Formula & Symmetry & Method & Calculated energy band gap [eV] \\
\hline
ordered RbSbS$_{0.5}$TeSe$_{0.5}$ & P1 & DFT-HSE06 & 1.85 \\